Simulation summary

Hf(NMe2)4 adsorbed on 4H-SiC(000-1), with one H on each top C atom, associative (non-dissociative) adsorption at 1.02 nm⁻² / r2SCAN+rVV10 / shortest adsorbate-surface C(ads)···H(surf) contact (non-bonded): 2.63 angstrom / largest Hf-N bond length change, adsorbed minus free molecule: 0.012 angstrom
CO adsorbed on GaAs(110), with one OH on each top Ga and one H on each top As, coverage 0.74 per nm², intact / r2SCAN+rVV10 (remark: the surface is metastable, as it has a lower form; at best metastable, as a reacted form is lower in r2SCAN+rVV10) / shortest adsorbate-surface C(ads)···H(surf) contact (non-bonded): 2.26 angstrom / largest C-O bond length change, adsorbed minus free molecule: -0.001 angstrom